Calculated properties

| Crystal | Symmetry | Method | W_adh with a sapphire (0001) substrate from r²SCAN [J m-2] | Wad/W_coh on α-Al2O3(0001) (r2SCAN) |
|---|---|---|---|---|
| Pd3Pt4Al intermetallic | I4/mmm | r2SCAN meta-GGA | 1.03 | 0.28 |